A neutral F interstitial defect (Fᵢ) in NbSi₃C₄ (Pm) (cell size N_atoms = 32) was studied in HISS, where its density of states within about 0.4 eV of the Fermi level equals 0.083 states/eV per atom.
The (11-20) surface of RhNiCu2 (R-3m) (6.4 Å film) was studied in r²SCAN, where its density of states within about 0.2 eV of the Fermi level equals 0.879 states/eV per atom, its spin polarisation near the Fermi level equals -38.11 % and its largest spin moment on one atom equals 0.787 μB.
Within r²SCAN, Y at the Yb position (Y_Yb) in YbAu₂ (I4/mmm) (1 out of 9) (remark: doubtful) is found to have a substitution energy of -0.37 eV.
A sheet of ScBi2SbTe6 (Pm) (2 layers) was studied in rVV10 (remark: doubtful), where its ionization potential equals 5.53 eV.
A (100) surface slab of Mg₂Ir₃Zn₆ (around 9 Å in thickness, indices relative to the ordered structure's axes, outermost Mg exchanged for Cd) was studied in LDA, where its work function equals 3.98 eV.
the SrRh₂SiGe (110) surface (P4/nmm) (thickness t = 6.3 Å) was studied in r²SCAN, where its density of states within about 0.2 eV of the Fermi level equals 0.592 states/eV per atom.
A neutral Co antisite on the Ag site (Co_Ag) (site 2 of 2) in Co₃Ag₂Cu₃ (Cm) (24-site supercell, all Δμ = 0 relative to the elemental phases) was studied in PBEsol, where its formation energy equals -0.40 eV.
Within r2SCAN+SOC, Nb₂Se (C2/m) is found to have a density of states within about 0.4 eV of the Fermi level of 0.563 states/eV per atom.
Within r²SCAN, K₄AuCuAs₂ (C2/m) is found to have a formation energy of -0.55 eV per atom.
Within PBEsol, a (101̄1) surface slab of AuAg₄ (around 10 Å thick, {733} surface in the parent cubic setting, substitutional Cu on the outermost Ag sites) is found to have a work function of 4.60 eV.
Within r2SCAN+D3(BJ)+SOC, the BaZn₂AlSn (100) surface (I4mm) (thickness t = 11.5 Å) is found to have a surface energy of 0.93 J/m².
A neutral native As interstitial (Asᵢ) in ordered GaAs₀.₈₇₅Sb₀.₁₂₅ (P3m1) (48-site supercell, all Δμ = 0 relative to the elemental phases) was studied in r2SCAN+D3(BJ)-ATM, where its formation energy equals 3.02 eV.
Within PBEsol, La₃Ni₄In₂ (C2/m) is found to have a formation energy of -0.39 eV per atom.
Within PET-OMat-S+D3(BJ) (machine-learned potential), the (010) surface of Ga2Al3P4As (Imm2) (3.9 Å film) is found to have a surface energy of 0.87 J/m².
the CsLaTe₂ (112̄0) surface (R3m) (thickness t = 4.7 Å) was studied in r2SCAN+SOC (remark: doubtful: it includes the strain energy of another functional's geometry), where its surface energy equals 0.33 J/m².
the TaPt₃Ni (110) surface (C2/c) (thickness t = 8.5 Å) was studied in SOGGA (remark: doubtful: it includes the strain energy of another functional's geometry), where its surface energy equals 2.72 J/m².
Within HSE06, the Nb₂Si (101) surface (I4/mcm) (thickness t = 7.8 Å) is found to have a work function of 3.87 eV.
Within PET-MAD-S 1.6+D3(BJ) (machine-learned potential), K2SBr5Cl (I4mm) is found to have a formation energy of -1.15 eV per atom.
Within HSE06+D3, Sn₃O₄ (tritin tetroxide) (P2₁/c) is found to have a theoretical smallest direct gap of 2.853 eV.
Within r²SCAN, a neutral V-on-W antisite (14-fold site) in V4W5 (I4/mmm) (27-atom cell) is found to have a density of states within about 0.4 eV of the Fermi level of 0.891 states/eV per atom.
Within LAK, Ti at the Y position (Ti_Y) in Y₃MoO₆ (R3̄) (16.7% Ti doping) (remark: doubtful) is found to have a net spin moment of the cell of 5 μB and a largest spin moment on one atom of 2.460 μB.
A neutral vacant Rh site (Vac_Rh) in Ti₂Rh (Cmcm) (cell size N_atoms = 36) was studied in HSE06, where its density of states within about 0.4 eV of the Fermi level equals 0.560 states/eV per atom.
A neutral vacant Te site (Vac_Te) in a sheet of WMoSe₂Te₂ (36-site supercell, all Δμ = 0 relative to the elemental phases) was studied in TM (remark: doubtful: it includes the strain energy of another functional's geometry), where its formation energy equals 2.63 eV.
Within r2SCAN+D3(BJ), the tetragonal cesium superoxide (001) surface (thickness t = 17.9 Å) is found to have a density of states within about 0.2 eV of the Fermi level of 2.383 states/eV per atom.